First-principles data

Task: estimate the DFT (r2SCAN) result for an O atom (bonded to 2 Ga and 1 Zn; 2.54 Å from the defect) at an O vacancy holding one H (charge -1; as H on metal; the missing O was bonded to 2 Ga and 1 Zn; nearest metals Ga at 1.6 Å, Ga at 1.6 Å, Zn at 2.3 Å, Ga at 2.9 Å and Ga at 3.1 Å) in non-crystalline Ga-Zn oxide of metal composition Ga:Zn = 5:1 (remark: not checked against measurements; a learned potential made the glass; metals trap two of the electrons; without the cell's charged background, about 0.2 eV higher per unit of positive charge; with the core hole its sign may differ).
Answer: O 1s binding energy shift in the initial-state approximation, relative to the O mean in the pristine film -0.43 eV and initial-state ΔBE(O 1s) vs. the same atom without the defect -0.42 eV

Task: estimate the DFT (r2SCAN) result for an O atom (bonded to 3 Ga; 2.27 Å from the defect) at interstitial H (charge +1; as a hydroxyl; nearest metals Ga at 2.4 Å, Ga at 2.4 Å, Ga at 2.8 Å, Zn at 3.0 Å and Ga at 3.1 Å) in amorphous 1:4:1 indium-gallium-zinc oxide (remark: not checked against measurements; a learned potential made the glass; without the cell's charged background, about 0.2 eV higher per unit of positive charge; with the core hole its sign may differ).
Answer: O 1s binding energy shift in the initial-state approximation, relative to the O mean in the pristine film -0.57 eV and initial-state ΔBE(O 1s) vs. the same atom without the defect 0.18 eV

Q: What does DFT (r2SCAN) give for an O atom (neighbours In at 2.22 Å (which has 5 O), In at 2.24 Å (5 O), Ga at 2.24 Å (5 O), In at 2.30 Å (5 O); 2.42 Å from the defect) at an O vacancy (charge +2; the missing O was bonded to 2 In and 1 Ga; nearest metals In at 1.9 Å, In at 2.3 Å, Ga at 2.6 Å, Ga at 3.1 Å and In at 3.2 Å) in non-crystalline In-Ga oxide of metal composition In:Ga = 1:1 (remark: not checked against measurements; a learned potential made the glass; without the cell's charged background, about 0.2 eV higher per unit of positive charge; with the core hole its sign may differ)?
A: The O 1s binding energy shift in the initial-state approximation, relative to the O mean in the pristine film is 0.51 eV and the initial-state ΔBE(O 1s) vs. the same atom without the defect is 0.47 eV.

Task: estimate the DFT (r2SCAN) result for an O atom (bonded to 1 In and 2 Ga; 3.96 Å from the defect) at an O vacancy holding one H (charge -1; as H on metal; the missing O was bonded to 1 In, 1 Ga and 2 Zn; nearest metals Zn at 1.8 Å, Zn at 1.9 Å, Ga at 2.1 Å, In at 2.4 Å and In at 3.4 Å) in amorphous In-Ga-Zn oxide (In:Ga:Zn = 2:3:1) (remark: not checked against measurements; a learned potential made the glass; metals trap two of the electrons, and in HSE06 such forms are almost never as stable as charge +1; without the cell's charged background, about 0.2 eV higher per unit of positive charge; with the core hole its sign may differ).
Answer: O 1s binding energy shift in the initial-state approximation, relative to the O mean in the pristine film -0.21 eV and initial-state ΔBE(O 1s) vs. the same atom without the defect -0.27 eV

Task: estimate the DFT (r2SCAN) result for an O atom (bonded to 2 In and 1 Ga; 3.03 Å from the defect) at interstitial H (charge -1; as H on metal; nearest metals Ga at 1.6 Å, In at 2.5 Å, Ga at 2.7 Å, Ga at 2.8 Å and In at 3.5 Å) in non-crystalline In-Ga oxide of metal composition In:Ga = 1:2 (remark: not checked against measurements; a learned potential made the glass; usually not the lowest form at this charge; includes a lasting rearrangement of the glass; without the cell's charged background, about 0.2 eV higher per unit of positive charge; with the core hole its sign may differ).
Answer: O 1s binding energy shift in the initial-state approximation, relative to the O mean in the pristine film -0.91 eV and initial-state ΔBE(O 1s) vs. the same atom without the defect -0.02 eV

Q: What does DFT (r2SCAN) give for an O atom (bonded to 2 In and 1 Ga; 3.00 Å from the defect) at an O vacancy (charge 0; the missing O was bonded to 2 In and 1 Ga; nearest metals Ga at 1.6 Å, In at 1.9 Å, In at 2.6 Å, Ga at 3.1 Å and In at 3.6 Å) in non-crystalline In-Ga oxide of metal composition In:Ga = 2:1 (remark: not checked against measurements; a learned potential made the glass; with the core hole its sign may differ)?
A: The O 1s binding energy shift in the initial-state approximation, relative to the O mean in the pristine film is -0.12 eV and the initial-state ΔBE(O 1s) vs. the same atom without the defect is -0.13 eV.

Q: What does DFT (r2SCAN) give for an O atom (bonded to 2 In and 1 Ga; 2.71 Å from the defect) at an O vacancy with one H 2.5 Å away (charge -1; as H on metal; the missing O was bonded to 3 In and 1 Ga; the metals nearest to the vacant site are Ga at 1.6 Å, In at 2.1 Å, In at 2.2 Å, In at 2.4 Å and In at 3.6 Å) in amorphous 10:1:1 indium-gallium-zinc oxide (remark: not checked against measurements; a learned potential made the glass; the structure isn't a minimum in HSE06; metals trap two of the electrons, and in HSE06 such forms are almost never as stable as charge +1; without the cell's charged background, about 0.2 eV higher per unit of positive charge; with the core hole its sign may differ)?
A: The O 1s binding energy shift in the initial-state approximation, relative to the O mean in the pristine film is 0.09 eV and the initial-state ΔBE(O 1s) vs. the same atom without the defect is -0.06 eV.

Task: estimate the DFT (r2SCAN) result for an O atom (bonded to 3 In and 1 Zn; 2.87 Å from the defect) at interstitial H (charge -1; as H on metal; nearest metals In at 1.9 Å, In at 2.0 Å, In at 2.8 Å, Zn at 3.0 Å and In at 3.2 Å) in non-crystalline In-Zn oxide of metal composition In:Zn = 5:1 (remark: not checked against measurements; a learned potential made the glass; usually not the lowest form at this charge; includes a lasting rearrangement of the glass; without the cell's charged background, about 0.2 eV higher per unit of positive charge; with the core hole its sign may differ).
Answer: O 1s binding energy shift in the initial-state approximation, relative to the O mean in the pristine film 0.16 eV and initial-state ΔBE(O 1s) vs. the same atom without the defect -0.13 eV

Q: What does DFT (r2SCAN) give for an O atom (bonded to 1 Ga and 2 Zn; to 1 Ga and 3 Zn without the defect; 1.78 Å from the defect) at interstitial H (charge -1; as a hydroxyl; nearest metals Zn at 2.4 Å, Ga at 2.5 Å, Ga at 2.6 Å, Zn at 2.6 Å and Ga at 2.9 Å) in non-crystalline Ga-Zn oxide of metal composition Ga:Zn = 1:1 (remark: not checked against measurements; a learned potential made the glass; metals trap two of the electrons; without the cell's charged background, about 0.2 eV higher per unit of positive charge; with the core hole its sign may differ)?
A: The O 1s binding energy shift in the initial-state approximation, relative to the O mean in the pristine film is -0.20 eV and the initial-state ΔBE(O 1s) vs. the same atom without the defect is -0.21 eV.

Q: What does DFT (r2SCAN) give for an O atom (bonded to 2 In and 2 Zn; 3.29 Å from the defect) at an O vacancy holding one H (charge -1; as H on metal; the missing O was bonded to 2 In and 2 Zn; nearest metals Zn at 1.8 Å, In at 1.8 Å, Zn at 2.3 Å, In at 2.3 Å and Zn at 3.3 Å) in non-crystalline In-Zn oxide of metal composition In:Zn = 2:1 (remark: not checked against measurements; a learned potential made the glass; the structure isn't a minimum in HSE06; it may ionize in a larger cell; metals trap two of the electrons, and in HSE06 such forms are almost never as stable as charge +1; without the cell's charged background, about 0.2 eV higher per unit of positive charge; with the core hole its sign may differ)?
A: The O 1s binding energy shift in the initial-state approximation, relative to the O mean in the pristine film is -0.15 eV and the initial-state ΔBE(O 1s) vs. the same atom without the defect is -0.28 eV.

Task: estimate the DFT (r2SCAN) result for an O atom (bonded to 2 In and 2 Zn; 3.67 Å from the defect) at interstitial H (charge -1; as a hydroxyl; nearest metals Zn at 2.6 Å, In at 2.8 Å, Ga at 2.8 Å, In at 2.8 Å and Zn at 2.9 Å) in amorphous 3:1:2 indium-gallium-zinc oxide (remark: not checked against measurements; a learned potential made the glass; it may ionize in a larger cell; metals trap two of the electrons, and in HSE06 such forms are almost never as stable as charge +1; without the cell's charged background, about 0.2 eV higher per unit of positive charge; with the core hole its sign may differ).
Answer: O 1s binding energy shift in the initial-state approximation, relative to the O mean in the pristine film 0.24 eV and initial-state ΔBE(O 1s) vs. the same atom without the defect -0.17 eV

Task: estimate the DFT (r2SCAN) result for an O atom (neighbours Ga at 1.88 Å (which has 5 O), Ga at 1.89 Å (5 O), Ga at 1.98 Å (4 O); 2.93 Å from the defect) at an O vacancy (charge 0; the missing O was bonded to 3 Ga; nearest metals Ga at 1.4 Å, Ga at 1.7 Å, Ga at 2.8 Å, Ga at 3.1 Å and Ga at 3.3 Å) in non-crystalline In-Ga oxide of metal composition In:Ga = 1:5 (remark: not checked against measurements; a learned potential made the glass; includes a lasting rearrangement of the glass; with the core hole its sign may differ).
Answer: O 1s binding energy shift in the initial-state approximation, relative to the O mean in the pristine film -0.89 eV and initial-state ΔBE(O 1s) vs. the same atom without the defect -0.47 eV

Task: estimate the DFT (r2SCAN) result for an O atom (bonded to 2 Ga; to 3 Ga without the defect; 3.18 Å from the defect) at interstitial H (charge -1; as a hydroxyl; nearest metals Ga at 2.5 Å, Ga at 2.5 Å, Ga at 2.7 Å, Ga at 2.9 Å and Ga at 3.1 Å) in amorphous Ga2O3 (remark: not checked against measurements; a learned potential made the glass; metals trap two of the electrons; without the cell's charged background, about 0.2 eV higher per unit of positive charge; with the core hole its sign may differ).
Answer: O 1s binding energy shift in the initial-state approximation, relative to the O mean in the pristine film -0.35 eV and initial-state ΔBE(O 1s) vs. the same atom without the defect -0.04 eV

Q: What does DFT (r2SCAN) give for an O atom (bonded to 3 Ga; 2.76 Å from the defect) at an O vacancy (charge 0; the missing O was bonded to 2 Ga and 1 Zn; nearest metals Zn at 1.6 Å, Ga at 1.7 Å, Ga at 2.4 Å, Ga at 3.1 Å and Ga at 3.2 Å) in non-crystalline Ga-Zn oxide of metal composition Ga:Zn = 2:1 (remark: not checked against measurements; a learned potential made the glass; with the core hole its sign may differ)?
A: The O 1s binding energy shift in the initial-state approximation, relative to the O mean in the pristine film is 0.76 eV and the initial-state ΔBE(O 1s) vs. the same atom without the defect is 0.22 eV.

Task: estimate the DFT (r2SCAN) result for an O atom (bonded to 3 In and 1 Ga; 3.01 Å from the defect) at interstitial H (charge +1; as a hydroxyl; nearest metals In at 2.6 Å, In at 2.6 Å, Ga at 2.6 Å, Ga at 2.7 Å and In at 3.0 Å) in amorphous 3:2:1 indium-gallium-zinc oxide (remark: not checked against measurements; a learned potential made the glass; without the cell's charged background, about 0.2 eV higher per unit of positive charge; with the core hole its sign may differ).
Answer: O 1s binding energy shift in the initial-state approximation, relative to the O mean in the pristine film -0.29 eV and initial-state ΔBE(O 1s) vs. the same atom without the defect 0.34 eV

Task: estimate the DFT (r2SCAN) result for an O atom (bonded to 3 In and 2 Zn; to 2 In and 2 Zn without the defect; 2.80 Å from the defect) at an O vacancy with one H 3.7 Å away (charge +1; as H on metal; the missing O was bonded to 3 In and 1 Zn; the metals nearest to the vacant site are Zn at 1.6 Å, In at 2.1 Å, In at 2.6 Å, Zn at 3.0 Å and In at 3.0 Å) in amorphous 5:1:3 indium-gallium-zinc oxide (remark: not checked against measurements; a learned potential made the glass; without the cell's charged background, about 0.2 eV higher per unit of positive charge; with the core hole its sign may differ).
Answer: O 1s binding energy shift in the initial-state approximation, relative to the O mean in the pristine film 0.42 eV and initial-state ΔBE(O 1s) vs. the same atom without the defect 0.42 eV

Task: estimate the DFT (r2SCAN) result for an O atom (bonded to 1 In and 2 Ga; 3.05 Å from the defect) at an O vacancy (charge +2; the missing O was bonded to 2 In, 1 Ga and 1 Zn; nearest metals Ga at 2.1 Å, In at 2.3 Å, Zn at 2.6 Å, In at 3.1 Å and Zn at 3.3 Å) in amorphous 1:2:1 indium-gallium-zinc oxide (remark: not checked against measurements; a learned potential made the glass; without the cell's charged background, about 0.2 eV higher per unit of positive charge; with the core hole its sign may differ).
Answer: O 1s binding energy shift in the initial-state approximation, relative to the O mean in the pristine film 0.33 eV and initial-state ΔBE(O 1s) vs. the same atom without the defect 0.14 eV

Task: estimate the DFT (r2SCAN) result for an O atom (bonded to 2 In and 1 Zn; 3.15 Å from the defect) at an O vacancy holding one H (charge -1; as H on metal; the missing O was bonded to 2 In and 2 Zn; nearest metals Zn at 1.7 Å, In at 1.9 Å, Zn at 2.2 Å, In at 2.4 Å and Zn at 3.3 Å) in amorphous 3:1:1 indium-gallium-zinc oxide (remark: not checked against measurements; a learned potential made the glass; it may ionize in a larger cell; metals trap two of the electrons, and in HSE06 such forms are almost never as stable as charge +1; without the cell's charged background, about 0.2 eV higher per unit of positive charge; with the core hole its sign may differ).
Answer: O 1s binding energy shift in the initial-state approximation, relative to the O mean in the pristine film -0.08 eV and initial-state ΔBE(O 1s) vs. the same atom without the defect -0.10 eV

Q: What does DFT (r2SCAN) give for an O atom (bonded to 3 In; 2.69 Å from the defect) at interstitial H (charge -1; as H on metal; nearest metals In at 1.9 Å, In at 2.0 Å, In at 2.9 Å, In at 3.3 Å and In at 3.4 Å) in amorphous form of In2O3 (remark: not checked against measurements; a learned potential made the glass; the structure isn't a minimum in HSE06; usually not the lowest form at this charge; without the cell's charged background, about 0.2 eV higher per unit of positive charge; with the core hole its sign may differ)?
A: The O 1s binding energy shift in the initial-state approximation, relative to the O mean in the pristine film is -0.01 eV and the initial-state ΔBE(O 1s) vs. the same atom without the defect is -0.33 eV.

Task: estimate the DFT (r2SCAN) result for an O atom (bonded to 3 In and 1 Ga; to 4 In and 1 Ga without the defect; 3.05 Å from the defect) at interstitial H (charge +1; as a hydroxyl; nearest metals Zn at 2.3 Å, Ga at 2.5 Å, In at 2.6 Å, In at 3.4 Å and In at 3.4 Å) in amorphous 4:1:1 indium-gallium-zinc oxide (remark: not checked against measurements; a learned potential made the glass; includes a lasting rearrangement of the glass; without the cell's charged background, about 0.2 eV higher per unit of positive charge; with the core hole its sign may differ).
Answer: O 1s binding energy shift in the initial-state approximation, relative to the O mean in the pristine film 0.06 eV and initial-state ΔBE(O 1s) vs. the same atom without the defect -0.40 eV

Task: estimate the DFT (r2SCAN) result for an O atom (bonded to 2 In and 3 Zn; to 2 In and 2 Zn without the defect; 3.99 Å from the defect) at an O vacancy (charge 0; the missing O was bonded to 1 In, 1 Ga and 2 Zn; nearest metals Ga at 1.4 Å, Zn at 1.6 Å, Zn at 1.7 Å, In at 2.7 Å and Zn at 3.3 Å) in amorphous In-Ga-Zn oxide (In:Ga:Zn = 5:1:6) (remark: not checked against measurements; a learned potential made the glass; with the core hole its sign may differ).
Answer: O 1s binding energy shift in the initial-state approximation, relative to the O mean in the pristine film -0.10 eV and initial-state ΔBE(O 1s) vs. the same atom without the defect 0.01 eV

Task: estimate the DFT (r2SCAN) result for an O atom (bonded to 1 Ga and 2 Zn; 1.74 Å from the defect) at interstitial H (charge -1; as a hydroxyl; nearest metals Zn at 2.3 Å, Zn at 2.3 Å, Zn at 2.4 Å, Zn at 2.6 Å and Zn at 2.9 Å) in non-crystalline Ga-Zn oxide of metal composition Ga:Zn = 1:5 (remark: not checked against measurements; a learned potential made the glass; it may ionize in a larger cell; metals trap two of the electrons, and in HSE06 such forms are almost never as stable as charge +1; includes a lasting rearrangement of the glass; without the cell's charged background, about 0.2 eV higher per unit of positive charge; with the core hole its sign may differ).
Answer: O 1s binding energy shift in the initial-state approximation, relative to the O mean in the pristine film 0.00 eV and initial-state ΔBE(O 1s) vs. the same atom without the defect 0.63 eV

Q: What does DFT (r2SCAN) give for an O atom (bonded to 2 In and 2 Zn; 3.76 Å from the defect) at an O vacancy (charge 0; the missing O was bonded to 5 Zn; nearest metals Zn at 1.7 Å, Zn at 1.8 Å, Zn at 2.0 Å, Zn at 2.1 Å and Zn at 2.5 Å) in non-crystalline In-Zn oxide of metal composition In:Zn = 1:2 (remark: not checked against measurements; a learned potential made the glass; it may ionize in a larger cell; with the core hole its sign may differ)?
A: The O 1s binding energy shift in the initial-state approximation, relative to the O mean in the pristine film is -0.34 eV and the initial-state ΔBE(O 1s) vs. the same atom without the defect is 0.00 eV.

Task: estimate the DFT (r2SCAN) result for an O atom (bonded to 1 Ga and 2 Zn; 3.51 Å from the defect) at an O vacancy with one H 4.0 Å away (charge -1; as H on metal; the missing O was bonded to 1 Ga and 2 Zn; the metals nearest to the vacant site are Zn at 1.4 Å, Zn at 1.7 Å, Ga at 2.1 Å, Ga at 3.1 Å and Zn at 3.2 Å) in non-crystalline Ga-Zn oxide of metal composition Ga:Zn = 1:2 (remark: not checked against measurements; a learned potential made the glass; metals trap two of the electrons, and in HSE06 such forms are almost never as stable as charge +1; without the cell's charged background, about 0.2 eV higher per unit of positive charge; with the core hole its sign may differ).
Answer: O 1s binding energy shift in the initial-state approximation, relative to the O mean in the pristine film -0.42 eV and initial-state ΔBE(O 1s) vs. the same atom without the defect 0.02 eV

Q: What does DFT (r2SCAN) give for an O atom (bonded to 3 In and 1 Zn; 3.41 Å from the defect) at an O vacancy (charge +2; the missing O was bonded to 1 In and 3 Zn; nearest metals Zn at 2.4 Å, Zn at 2.5 Å, Zn at 2.7 Å, Zn at 3.1 Å and In at 3.1 Å) in amorphous In-Zn oxide (In:Zn = 1:5) (remark: not checked against measurements; a learned potential made the glass; includes a lasting rearrangement of the glass; without the cell's charged background, about 0.2 eV higher per unit of positive charge; with the core hole its sign may differ)?
A: The O 1s binding energy shift in the initial-state approximation, relative to the O mean in the pristine film is 0.08 eV and the initial-state ΔBE(O 1s) vs. the same atom without the defect is 0.19 eV.